At the PBEsol level, trigonal RuNiCu (P3m1) shows a formation energy of 0.2 eV/atom.
At the MACE-MPA-0 (machine-learned potential) level, trigonal NbZr2Mo3N6 (P3m1) shows a formation energy of -0.8 eV/atom.
At the MACE-MPA-0 (machine-learned potential) level, hexagonal HfTiWC (P-6m2) shows an elastic constant C44 of 57.12 GPa, a Poisson's ratio (Hill average) of 0.355, a longitudinal speed of sound in a polycrystal of 4.698 km/s, a transverse speed of sound in a polycrystal of 2.226 km/s and an elastic Debye temperature of 302.4 K.
At the r2SCAN+rVV10 level, trigonal Ta2W3CN4 (P3m1) shows a volume of 10 Å³/atom.
According to r²SCAN, PdMn2 (P-3m1) (remark: not the ground state) has a magnetic moment of 2.6 μB/atom.
At the r2SCAN+D3(BJ) level, a 2D sheet of In3GaSe4 (remark: doubtful) shows an ionization potential of 6.3 eV.
At the MACE-MPA-0 (machine-learned potential) level, orthorhombic HfVN2 (Pmmn) (remark: without LO-TO splitting) shows a highest zone-center phonon of 549 cm-1.
According to LDA, a 2D sheet of BiSbSe3 (+2.25% in-plane biaxial strain) has a hole mass (harmonic mean over directions) of 0.746 m_e, an energy relative to the unstrained cell of 7.398 meV/atom and a mean in-plane stress, positive in tension of 1.928 N/m.
According to PBE, rhombohedral KYS2 (R-3m) (+3% equibiaxial strain in (0001), other strain components zero) has an energy relative to the unstrained cell of 15.95 meV/atom and a mean in-plane stress, positive in tension of 3.067 GPa.
According to SevenNet-l3i5 (machine-learned potential), orthorhombic SnCd3S4 (Cmmm) has a bulk modulus of 66 GPa.
At the PBEsol level, orthorhombic SnSiO4 (Pmn2_1) shows a hole mass (harmonic mean over directions) of 1.546 m_e.
According to PBE+D3(BJ), trigonal BaSr2MgGe2O8 (P-3m1) (remark: doubtful) has a hole mass (harmonic mean over directions) of 1.772 m_e.
According to r²SCAN, rhombohedral Ag2Cu3NiSn2 (R3m) (at p = 3 GPa) has a volume of 15 Å³/atom.
At the r²SCAN level, hexagonal W2MoN3 (P-6m2) (+2% equibiaxial strain in (0001)) shows a density of states within about 0.2 eV of the Fermi level of 0.561 states/eV per atom, an energy relative to the unstrained cell of 16.90 meV/atom and a mean in-plane stress, positive in tension of 12.46 GPa.
According to rigid-ion Morse (force field), GeSi2O6 (C222) (+1.6% uniaxial strain along [001]) has an energy relative to the unstrained cell of 1.052 meV/atom and a uniaxial stress, positive in tension of 1.453 GPa.
At the r²SCAN level, orthorhombic TiNiSi2 (Pmn2_1) shows a computed band gap of 0.0 eV.
At the vdW-DF level, cubic Ag6AsPO8 (P23) shows a volume of 15 Å³/atom.
At the TPSS level, rhombohedral CaZnSeTe (R3m) shows a computed smallest direct gap of 1.470 eV.
According to PBE, rhombohedral ZnSiO3 (zinc metasilicate) (R32) (under uniaxial strain of +2.4% in the [0001] direction) has an electron effective mass of 0.30 m_e.
According to PET-MAD-S 1.6 (machine-learned potential), rhombohedral SnGeSi4N8 (R3m) has a formation energy of -0.6 eV/atom.
According to PBE+D3(BJ), VPbSSe3 (P3m1) has a density of states within about 0.2 eV of the Fermi level of 0.585 states/eV per atom, a spin polarisation near the Fermi level of 57.89 % and a largest spin moment on one atom of 1.324 μB.
According to PBE, GeCO4 (P4/nbm) (on the lattice of PbCO4) has a mean distance to the nearest neighbour of 1.591 Å and a mean distance from the Ge site to its 8 nearest neighbours of 2.561 Å.
According to TPSS, TaWCSi (R3m) (remark: doubtful: it includes the strain energy of another functional's geometry) has a formation energy of -0.1 eV/atom.
According to r2SCAN+D4, zinc-blende InAs (F-43m) (-1% biaxial strain in the (001) plane) has a computed smallest direct gap of 0.151 eV. When unstrained InAs (F-43m) is measured, the band gap is 0.35 eV (bulk).